DFT results

According to r2SCAN on HSE06 geometries, a defect pair of Al replacing Si and an O vacancy in low quartz (silicon(IV) oxide) (charge 0, spin 1/2, about C1 symmetry, nucleus: O with 2 Si at 1.60 to 1.62 Å, 1.6 Å from the atom with the most spin, the lower in isotropic coupling's size of 2 such) (remark: this charge is never the stable one) has an eQV_zz/h at the ¹⁷O nucleus of -5.10 MHz and a N↑ − N↓ in the atom's Voronoi cell of 0.071 electrons. At the PBEsol on HSE06 geometries level, a defect pair of a native O interstitial and a native O interstitial in monoclinic zirconium(IV) oxide (charge +1, spin 1/2, about C1 symmetry, nucleus: O with 1 O at 1.36 Å and 3 Zr at 2.22 to 2.83 Å, part of the defect and with the most spin) (remark: the sign means little, as η is near 1) shows an eQV_zz/h at the ¹⁷O nucleus of 12.0 MHz.